Calculated properties

PBEsol predicts that AlInS3 (space group No. 194) has an average electron effective mass of 0.13 m_0.

r2SCAN+rVV10 gives MgGeSn4O6 (space group No. 99) an average electron effective mass of 0.37 m_0.